Measurements on InN (phase not stated) find a band gap of 0.7 eV (298 K, low doping, approximate). According to PBE, a (001)-oriented rock-salt indium nitride surface in Fm-3m (11.6 Å thick film) has a calculated band gap of 0.00 eV.
At the PET-OMAD-S (machine-learned potential) level, La substituting for Ca in CaIn2 in P63/mmc (1 in 12) shows a substitution energy of -0.16 eV.
According to PBE, Al4GaInN6 in Pm has a density of 4.476 g/cm³, a mean distance to the nearest neighbour of 1.924 Å, a lattice constant a of 5.553 Å, a lattice constant b of 3.201 Å, a lattice constant c of 7.859 Å and a β of the conventional cell of 90.10 °.
According to HSE06@PBE, the (010) surface of SnGe2N4 in P21/m (6.4 Å film) has a calculated band gap of 1.69 eV.
At the PBEsol level, a neutral Ir interstitial in fcc Ir in Fm-3m (27-atom cell) (remark: doubtful: the k-mesh, or the interpolation on it, may be too coarse) shows a density of states within about 0.4 eV of the Fermi level of 0.910 states/eV per atom.
Experimentally, MoS2 (P63/mmc) has an electron affinity of 4 eV. According to LDA, a 2D sheet of 3R-molybdenum disulphide (thickness of 2 layers) (remark: doubtful) has an electron affinity of 4.51 eV.
At the vdW-DF2 level, a neutral Zn antisite on the S site (ZnS) (site 4 of 6) in CdS3SeZn3 in Cm (pure-element reservoirs, 32-atom supercell) (remark: doubtful: it includes the strain energy of another functional's geometry) shows a formation energy of 4.14 eV.
At the PET-OMat-S (machine-learned potential) level, a neutral Mo antisite on the W site (MoW) in MoSe4W in Pmmn (pure-element reservoirs, 24-atom supercell) (remark: doubtful: it includes the strain energy of another functional's geometry) shows a formation energy of -0.40 eV.
According to PBE, Hg replacing In (HgIn) (site 1 of 6) in As3In6PSb2 in P3m1 (4.17% Hg-doped) has a density of states within about 0.4 eV of the Fermi level of 0.477 states/eV per atom.
At the r²SCAN level, a (100)-oriented AlIn6 surface in C2/m (5.8 Å thick film) shows a surface energy of 0.35 J/m2.
At the r2SCAN+SOC level, a (110)-oriented Ge2HfSi2Ti surface in F222 (4.4 Å thick film) (remark: doubtful: it includes the strain energy of another functional's geometry) shows a surface energy of 1.39 J/m2.
At the LDA level, a 2D sheet of S9SeSn5 in Cm (1L) (remark: doubtful) shows an electron effective mass of 0.36 m_e.